Simulation summary

## solid Sr(C5Me5)2(thf)2, molecular crystal, space group C2/c, 4 formula units per primitive cell
r2SCAN+rVV10//rev-vdW-DF2 results
remark: the same calculation in rev-vdW-DF2 missed its lab check on differences between like compounds
enthalpy of sublimation at 298 K: 184.2 kJ/mol

## solid C10H24Cl2GeN6 (SMILES CN(C)C(=[N][Ge]([Cl])([Cl])[N]=C(N(C)C)N(C)C)N(C)C), molecular crystal, SG P21/c, 4 f.u./primitive cell
PBE0-D4//rev-vdW-DF2 results
remark: the same calculation in rev-vdW-DF2 missed its lab check on differences between like compounds
enthalpy of sublimation at 298 K: 118.9 kJ/mol